DFT results

We ran PBE on NiAgRu2 in P4mm, tetragonal (in the NiAgCu2 lattice) and found that its resistivity times mean free path, ρλ (in the basal plane) is 4.837 10⁻¹⁶ Ω m² and its resistivity times mean free path, ρλ (along c) is 11.39 10⁻¹⁶ Ω m².
When cubic ScN is calculated with rVV10, the shear modulus (Hill average) is 155.0 GPa, the Young's modulus (Hill average) is 368.9 GPa, the elastic constant C11 is 386.6 GPa, the elastic constant C12 is 104.2 GPa, the elastic constant C44 is 165.0 GPa and the Poisson's ratio (Hill average) is 0.190.
We ran PBEsol on a freestanding sheet of GaSBr (biaxially strained in plane by +0.5%) and found that its mean distance to the nearest neighbour is 2.445 Å, its height between the outermost atoms is 5.531 Å, its shortest distance from Ga to its first shell of neighbours is 2.394 Å and its longest distance from Ga to its first shell of neighbours is 2.547 Å.
We ran PET-OMat-S (machine-learned potential) on MgNiF4 in Cmmm (remark: without LO-TO splitting) and found that its highest zone-center phonon is 501 cm⁻¹.